We ran DFT (r2SCAN) on Sc₄SiTe₂Se [P2/m] and found that its states at Fermi level with spin-orbit coupling is 0.47 per eV per atom. When VWMoRu [F-43m] is calculated with DFT (r2SCAN), the states at Fermi level with spin-orbit coupling is 0.83 per eV per atom. When SrMgSb₂ [I4/mmm] is calculated with r²SCAN+rVV10, the states at Fermi level with spin-orbit coupling is 0.18 per eV per atom. When Y₂Cu₂Bi [P4/mbm] is calculated with DFT (r2SCAN), the states at Fermi level with spin-orbit coupling is 0.43 per eV per atom. We ran DFT (r2SCAN) on Mg₃In₃Sn₂ [Pmmm] and found that its states at Fermi level with spin-orbit coupling is 0.40 per eV per atom. We ran DFT (r2SCAN) on Co₃Ni₃Ir [P6₃/m] and found that its states at Fermi level with spin-orbit coupling is 0.89 per eV per atom and its cohesive energy with spin-orbit coupling is 4.85 eV/atom. When CeU2Se6 [C2/m] is calculated with r²SCAN+rVV10, the states at Fermi level with spin-orbit coupling is 0.68 per eV per atom. When Sr₂PdPt₄Si₃ [P-4m2] is calculated with DFT (r2SCAN), the states at Fermi level with spin-orbit coupling is 0.49 per eV per atom. When LaAu₃Zn₉ [C2/m] is calculated with DFT (r2SCAN), the states at Fermi level with spin-orbit coupling is 0.40 per eV per atom. When YPtSi₂ [Immm] is calculated with DFT (r2SCAN), the states at Fermi level with spin-orbit coupling is 0.22 per eV per atom and the cohesive energy with spin-orbit coupling is 5.68 eV/atom. When Sr₂Au₂Al [C2/m] is calculated with DFT (r2SCAN), the states at Fermi level with spin-orbit coupling is 0.62 per eV per atom. We ran DFT (r2SCAN) on InGa2Sn [P4/mmm] and found that its states at Fermi level with spin-orbit coupling is 0.44 per eV per atom.